formula	system	method	remark	result
TiSi2(001) (Strukturbericht C54, clean surface)	B atom (in B2H6; bonded to 4 H, and to Ti of the surface) of reacted B2H6 (rearranged), coverage 0.64 per nm²	r2SCAN+rVV10	the thin slab distorts; the surface is metastable, as it has a lower form; other products may be lower	shortest bond length B-H 1.19 Å; longest bond length B-H 1.32 Å; bond length B-Ti (to the surface) 2.49 Å; height above the adsorbate-free surface's top heavy atom 2.5 Å
clean W(110) surface	B atom (bonded to 4 H and B) of intact adsorbed B2H6, coverage 0.88 per nm²	r2SCAN+rVV10	partly dissociated, with a bond stretched by over 18%; at best metastable, as a reacted form is lower	shortest bond length B-H 1.19 Å; longest bond length B-H 1.29 Å; bond length B-B 1.80 Å; height above the adsorbate-free surface's top heavy atom 3.7 Å